amorphous SiO2 with 2.1 OSiMe3 and 2.1 OH per nm², surface C atom (bonded to 3 H and Si; 0.3 Å below the surface's top heavy atom; one of 9 alike) | HSE06 ΔSCF on r2SCAN+rVV10 geometries (remark: its lab check passed, but had no case like this; one small patch, and a learned potential made the glass; the surface is metastable, as it has a lower form) | binding energy E_b of the carbon 1s level with respect to the vacuum level on a scale anchored to one measured peak 289.14 eV